{"formula": "Ge3Si", "sg": "P63mc", "case": "-0.8% biaxial strain in the (0001) plane", "xc": "HSEsol", "calculated VBM–CBM gap [eV]": 0.80}
{"formula": "BiSb3Se6", "sg": "R3m", "case": "-4.5% (0001) biaxial strain", "xc": "PBE+D3(BJ)", "unit-cell parameter c [Å]": 58.96, "density ρ [g/cm^3]": 6.821, "mean nearest-neighbour (NN) spacing [Å]": 2.813, "shortest Sb–X distance (X in the first shell) [Å]": 2.765, "longest Sb bond length in the first coordination shell [Å]": 2.949, "strain perpendicular to the (0001) plane [%]": 4.761}
{"formula": "Sc4AlN5", "sg": "R-3m", "xc": "PBEsol", "density ρ [g/cm^3]": 4.345, "mean nearest-neighbour (NN) spacing [Å]": 2.186, "lattice constant a [Å]": 3.110, "unit-cell parameter c [Å]": 37.90, "average distance from the Al site to its 6 nearest neighbors [Å]": 2.119}
{"formula": "LaMnP", "sg": "P63/mmc", "xc": "PBE", "magnetization M [μB per atom]": 0.99}